tetragonal Zr₂Pd₂InSb (I4̄2d, No. 122) by r2SCAN meta-GGA => density-of-states mass of conduction electrons 1.4 m_e, effective density of states in the conduction band at 300 K 4.3e+19 per cm³, CB1–CB2 separation 0.00 eV, hole effective mass 1.0 m_e, density of states effective mass of holes 3.1 m_e, effective DOS Nv (T = 300 K) 1.4e+20 per cm³
Sn4Te3Se (P2/c) by r2SCAN+rVV10 => EF-referenced center of mass of the occupied Te 5p partial DOS -3.39 eV, occupation n_4p per Se atom 4.5, EF-referenced center of mass of the occupied Se 4p partial DOS -3.62 eV